compound	space group	theory	remark	result
Cs2SiS3	No. 12	r²SCAN	-	lattice constant a 13.80 Å; b lattice parameter 7.211 Å; lattice constant c 10.00 Å; mass density 3.199 g cm⁻³; mean nearest-neighbour (NN) spacing 2.572 Å; β (conventional cell) 125.5 deg
WMoO6	R3m	revPBE0	without LO-TO splitting	highest-frequency Γ mode without LO–TO splitting 1084 cm^-1